Computed values

B27 titanium monosilicide, +1.5% (001) biaxial strain by DFT (r2SCAN) → longest Si bond length in the first coordination shell 2.766 Å, strain along the (001) plane normal -0.733 %
ordered TiSi₀.₅Ge₀.₅ (space group Pmmm, no. 47), +1.5% (001) biaxial strain by DFT (PBE) → longest Si bond length in the first coordination shell 2.905 Å, strain along the (001) plane normal -2.293 %